Calculated properties

Within r2SCAN ΔSCF on r2SCAN+rVV10 geometries, a surface W atom (bonded to 10 W, and to Sn of the adsorbate; level with the adsorbate-free surface's top heavy atom) beside intact adsorbed Sn(NMe2)4 on pristine tungsten (110) substrate (coverage 0.88 per nm²) (remark: its lab check passed, but had no case like this; at best metastable, as a reacted form is lower) is found to have an EB(W 4f7/2) (EF = 0, calibrated to one experimental line) of 31.11 eV, a W 4f7/2 CLS relative to the substrate component of -0.28 eV, an initial-state contribution to the substrate-referenced tungsten 4f7/2 binding-energy shift of -0.11 eV and a core-hole screening contribution to the W 4f7/2 BE shift relative to the substrate signal of -0.17 eV.